{"formula": "tetragonal SrCu2(BO3)2", "sg": "I-42m, #121", "case": "at 300 K", "xc": "r2SCAN", "frequency below which heat is carried (50%) [cm-1]": 115, "frequency below which heat is carried (90%) [cm-1]": 412}
{"formula": "rhombohedral ScAl2CON", "sg": "R-3m, #166", "xc": "r2SCAN", "strongest infrared line [cm-1]": 633, "strongest infrared line's intensity [km/mol]": 2827, "total infrared intensity [km/mol]": 8824, "highest polar longitudinal frequency [cm-1]": 833}
{"formula": "monoclinic CoMn5O12", "sg": "C2/m, #12", "case": "at 600 K", "xc": "r²SCAN+U+rVV10", "cubic forces at classical thermal displacements percent of harmonic": 18, "four phonon percent of heat carrying phonons scattering": 7}
{"formula": "spinel Er2MgSe4", "xc": "r²SCAN+rVV10", "nearest neighbours (Mg–Se) [Å]": 2.58, "nearest neighbours (Er–Se) [Å]": 2.82}
{"formula": "monoclinic Ag2HgGeS4", "sg": "Pc, #7", "xc": "r2SCAN", "strongest infrared line [cm-1]": 371, "strongest infrared line's intensity [km/mol]": 343, "total infrared intensity [km/mol]": 2186, "highest polar longitudinal frequency [cm-1]": 392}
{"formula": "GdTi2O5", "sg": "Pbam", "xc": "r²SCAN+U and HSE06", "electronic permittivity": 4.95, "ionic permittivity": 14.6, "refractive index": 2.23, "birefringence": 0.056, "reflectance below the gap": 0.144, "electronic polarisability [Å³ per formula unit]": 13.0}
{"formula": "tetragonal K2NbCl6", "sg": "P4/mnc, #128", "xc": "r²SCAN+rVV10", "mean phonon frequency [cm-1]": 148, "Debye temperature of the mean phonon frequency [K]": 284, "widest phonon gap [cm-1]": 10, "zero point energy [meV/atom]": 27.5, "isochoric specific heat at 298 K [J/(g K)]": 0.553}
{"formula": "rock-salt ZnO", "case": "holes", "xc": "HSE06 + SOC", "highest power factor over relaxation time (300 K) [×10¹⁰ W/(m K² s)]": 130, "highest power factor over relaxation time (600 K) [×10¹⁰ W/(m K² s)]": 220, "highest power factor over relaxation time (900 K) [×10¹⁰ W/(m K² s)]": 280}
{"formula": "In3Se2", "sg": "R-3m", "xc": "r2SCAN", "plasma energy (a) [eV]": 3.7, "plasma energy (c) [eV]": 3.5}
{"formula": "hexagonal Sr3Ca3As4P2", "sg": "P-62m, #189", "xc": "r²SCAN+rVV10", "vibrational free energy (50 K) [meV/atom]": 29, "vibrational free energy (100 K) [meV/atom]": 25, "vibrational free energy (200 K) [meV/atom]": 5, "vibrational free energy (298 K) [meV/atom]": -26, "vibrational free energy (600 K) [meV/atom]": -163, "vibrational free energy (1000 K) [meV/atom]": -405}
{"formula": "orthorhombic SrCaMgSbAs", "sg": "Cmc21, #36", "case": "at 300 K", "xc": "r²SCAN+rVV10", "cubic forces at classical thermal displacements percent of harmonic": 18, "four phonon percent of heat carrying phonons scattering": 5, "tunnelling percent of conductivity": 3}
{"formula": "rhombohedral ordered Sr0.5Ca0.5O", "sg": "R-3m, #166", "case": "at 300 K", "xc": "r2SCAN", "lattice thermal conductivity (a) [W/(m K)]": 8.6, "lattice thermal conductivity (b) [W/(m K)]": 8.6, "lattice thermal conductivity (c) [W/(m K)]": 8.4}
{"formula": "tetragonal SrCa2PN", "sg": "P4/mmm, #123", "case": "mobile electrons", "xc": "r²SCAN + SOC", "remark": "The undoped crystal's own electrons and holes change the coefficient by 10 μV/K or more up to 10¹⁸ per cm³ at 900 K, and the second set's often at heavier doping and lower temperature too. Those values hang on the gap, and on giving electrons and holes the same relaxation time. r2SCAN usually makes a gap too narrow. HSE06 gives these bands a gap of 1.17 eV", "Seebeck coefficient at 300 K (doping 1e+18 per cm³) [μV/K]": -370, "Seebeck coefficient at 300 K (doping 1e+19 per cm³) [μV/K]": -184, "Seebeck coefficient at 300 K (doping 1e+20 per cm³) [μV/K]": -59}
{"formula": "trigonal BaPdWO6", "sg": "P312, #149", "xc": "r2SCAN", "remark": "signs depend on the cell's orientation", "electrons' part of the Pockels coefficient (r22) [pm/V]": -0.40, "electrons' part of the Pockels coefficient (r41) [pm/V]": 0.00}
{"formula": "cubic ZnCo2Se4", "sg": "Fd-3m, #227", "xc": "r2SCAN", "strongest infrared line [cm-1]": 206, "strongest infrared line's intensity [km/mol]": 72.9, "total infrared intensity [km/mol]": 185, "highest polar longitudinal frequency [cm-1]": 304}
{"formula": "monoclinic Ca6Te5", "sg": "C2/m, #12", "xc": "r²SCAN and r²SCAN+rVV10", "static dielectric constant": 14}
{"formula": "trigonal Mg3BiSb", "sg": "P3m1, #156", "case": "at 300 K", "xc": "r²SCAN+rVV10", "frequency below which heat is carried in 100 nm grains (50%) [cm-1]": 45, "frequency below which heat is carried in 100 nm grains (90%) [cm-1]": 189}
{"formula": "Zr3TiN4", "sg": "R-3m", "xc": "r2SCAN", "highest mode slope [cm-1/GPa]": 3.4, "highest mode Gruneisen parameter": 1.71, "least Gruneisen parameter of modes from 50 cm-1": 1.45, "bulk modulus [GPa]": 265}
{"formula": "orthorhombic Sr2VS4", "sg": "Pnn2, #34", "case": "at 300 K", "xc": "r²SCAN+rVV10", "frequency below which heat is carried in 100 nm grains (50%) [cm-1]": 37, "frequency below which heat is carried in 100 nm grains (90%) [cm-1]": 154}
{"formula": "hexagonal CaNiO3", "sg": "P63mc, #186", "case": "mobile electrons", "xc": "r²SCAN+U + SOC", "highest power factor over relaxation time (300 K) [×10¹⁰ W/(m K² s)]": 26, "highest power factor over relaxation time (600 K) [×10¹⁰ W/(m K² s)]": 36, "highest power factor over relaxation time (900 K) [×10¹⁰ W/(m K² s)]": 36}
{"formula": "rhombohedral CuInF6", "sg": "R-3, #148", "xc": "r2SCAN", "isochoric specific heat at 298 K [J/(g K)]": 0.567}
{"formula": "211 MAX phase Nb2AlC", "xc": "r2SCAN", "mean linear thermal expansion (1000 K) [ppm/K]": 7.8, "mean linear thermal expansion (1300 K) [ppm/K]": 8.0}
{"formula": "stannite CuZn2InS4", "sg": "I-42m", "case": "electrons", "xc": "HSE06 + SOC", "highest power factor over relaxation time (300 K) [×10¹⁰ W/(m K² s)]": 1.7, "highest power factor over relaxation time (600 K) [×10¹⁰ W/(m K² s)]": 4.7, "highest power factor over relaxation time (900 K) [×10¹⁰ W/(m K² s)]": 8.4}
{"formula": "monoclinic ordered Cd0.5Zn0.5Te0.25Se0.75", "sg": "C2, #5", "case": "mobile electrons", "xc": "HSE06 + SOC", "Seebeck coefficient at 600 K (doping 1e+18 per cm³) [μV/K]": -316, "Seebeck coefficient at 600 K (doping 1e+19 per cm³) [μV/K]": -140, "Seebeck coefficient at 600 K (doping 1e+20 per cm³) [μV/K]": -43}